First-principles data

Crystal  Symmetry  System  Method  Result
trigonal Hf3SSe3Te2  #156  -  r2SCAN+rVV10  lowest zone-center optical phonon frequency (negative if imaginary) 17.30 cm-1
tetragonal ordered Sn0.75Ge0.25O2  #115  at 5 GPa  DD-r2SCANH  calculated lowest direct bandgap 5.128 eV